First-principles data

Crystal & Space group & System & Theory & Remark & Result \\
\hline
Hf3Ru3As2P & P-6 & -1.5% (11-20) biaxial strain & GGA-PBEsol & - & density of electronic states g(E) within roughly 0.2 eV on either side of the Fermi level 0.561 states/eV per atom; strain energy 8.613 meV/atom; half-trace of the in-plane stress tensor (compression negative) -5.833 GPa \\
HfCrSi & Pnma & - & GGA-PBE & - & formation enthalpy -0.59 eV per atom \\
Pt7Rh & P4/mmm & - & GFN1-xTB (tight binding) & - & lowest q = 0 optical phonon frequency ν_opt (minus sign if imaginary) 46.41 cm^-1 \\
Zr3Si5C8 & P3m1 & - & DFT-LDA & doubtful: it includes the strain energy of another functional's geometry & formation enthalpy 0.02 eV per atom \\
Pb5Se2Te3 & C2/m & +1% biaxial strain in the (001) plane & MACE-MPA-0 (machine-learned potential) & - & strain energy 1.578 meV/atom; half-trace of the in-plane stress tensor (compression negative) 0.748 GPa \\
KBiSn2O6 & C2/m & - & GGA-PBE & - & polycrystalline transverse sound velocity 2.456 km s⁻¹; elastic Debye temperature θD 309.2 K \\
Sn2ZrS6 & - & two-dimensional (2D) nanosheet, using the Sn2GeS6 cell parameters & GGA-PBE & - & valence band maximum below the vacuum level 6.67 eV \\
PbSnSb2 & R3m & - & PET-OMAD-S+D3(BJ) (machine-learned potential) & - & elastic constant C11 45.29 GPa; elastic constant C12 19.52 GPa; elastic constant C13 16.49 GPa; elastic constant C33 53.31 GPa; elastic constant C44 -16.31 GPa \\
Ag2In3 & P-3m1 & - & GGA-PBE & - & density ρ 7.756 g/cm³; average nearest-neighbour interatomic distance 2.919 Å; a 4.797 Å; c 6.019 Å; average first-shell bond length around the In site 3.154 Å \\
Rb4Au7Sn2 & R-3m & +1.5% (11-20) biaxial strain & WC & - & computed energy band gap 0.00 eV \\
Na2InCrO4 & C2/m & +1.5% biaxial strain in the (001) plane & GGA-PBE & - & a 11.18 Å; cell parameter along the b axis 3.199 Å; c 5.450 Å; density ρ 4.785 g/cm³; average nearest-neighbour interatomic distance 2.159 Å; shortest Cr nearest-neighbour distance 2.059 Å \\
TaWMo2P4 & Cm & (100) biaxial strain, ε∥ = +2%, ε⊥ = 0 & SevenNet-0 (machine-learned potential) & - & strain energy 17.01 meV/atom; half-trace of the in-plane stress tensor (compression negative) 8.413 GPa \\
ReFePdNi5 & P4/mmm & - & GGA-PBEsol & - & density ρ 11.46 g/cm³; average nearest-neighbour interatomic distance 2.509 Å; a 3.604 Å; c 7.161 Å; average distance from the Re site to its 12 nearest neighbors 2.513 Å \\
Mo3Co3Ge2Si & P-6 & - & MACE-MPA-0 (machine-learned potential) & - & mean atomic volume 13.0 Å^3/atom \\
PbSnSSe & R3m & - & GGA-PBEsol & - & mean atomic volume 26.0 Å^3/atom \\
Hf2Nb2VC5 & R3m & at a pressure of 3 GPa & GGA-PBE & - & computed energy band gap 0.00 eV \\